First-principles data

| Formula | Space group | Functional | Result |
|---|---|---|---|
| delafossite YCuO₂ | No. 166 | r²SCAN | field gradient Vzz (O) 4.63 ×10²¹ V/m²; field gradient's asymmetry (O) 0.00; quadrupole coupling size (O) 2.87 MHz; highest NQR line (O) 0.861 MHz |
| Li₂Ti₂Ni₂GaAl | No. 115 | r²SCAN | field gradient Vzz (Li) -0.011 ×10²¹ V/m²; field gradient's asymmetry (Li) 0.84; quadrupole coupling size (Li) 0.011 MHz; highest NQR line (Li) 0.006 MHz; field gradient Vzz (Ni) 0.46 ×10²¹ V/m²; field gradient's asymmetry (Ni) 0.94 |
| Sr₂GaGeP | No. 11 | r²SCAN+rVV10 | field gradient Vzz (Ga) 13.6 ×10²¹ V/m²; field gradient's asymmetry (Ga) 0.29; quadrupole coupling size (Ga) 56.1 MHz; highest NQR line (Ga) 28.4 MHz; field gradient Vzz (Ge) -3.10 ×10²¹ V/m²; field gradient's asymmetry (Ge) 0.97 |
| V2Co2Pt | P4/mbm | r²SCAN | field gradient Vzz (V) 2.13 ×10²¹ V/m²; field gradient's asymmetry (V) 0.89; quadrupole coupling size (V) 2.68 MHz; highest NQR line (V) 0.526 MHz; field gradient Vzz (Co) 5.30 ×10²¹ V/m²; field gradient's asymmetry (Co) 0.32 |
| LiLa₂WO₆ | No. 14 | r²SCAN+U | field gradient Vzz (Li) -0.052 ×10²¹ V/m²; field gradient's asymmetry (Li) 0.96; quadrupole coupling size (Li) 0.051 MHz; highest NQR line (Li) 0.029 MHz; field gradient Vzz (La) -11.3 ×10²¹ V/m²; field gradient's asymmetry (La) 0.43 |
| Y4AsP3 | Cmmm | r²SCAN | field gradient Vzz (As) 0.20 ×10²¹ V/m²; field gradient's asymmetry (As) 0.18; quadrupole coupling size (As) 1.54 MHz; highest NQR line (As) 0.773 MHz |
| Na₂CdCl₄ | No. 55 | r²SCAN | field gradient Vzz (Na) 0.42 ×10²¹ V/m²; field gradient's asymmetry (Na) 0.83; quadrupole coupling size (Na) 1.06 MHz; highest NQR line (Na) 0.586 MHz; field gradient Vzz (Cd) -4.02 ×10²¹ V/m²; field gradient's asymmetry (Cd) 0.59 |
| RbCdSbS3 | P21/m | r²SCAN+rVV10 | field gradient Vzz (Rb) -2.49 ×10²¹ V/m²; field gradient's asymmetry (Rb) 0.01; quadrupole coupling size (Rb) 8.05 MHz; highest NQR line (Rb) 4.02 MHz; field gradient Vzz (Cd) 5.30 ×10²¹ V/m²; field gradient's asymmetry (Cd) 0.15 |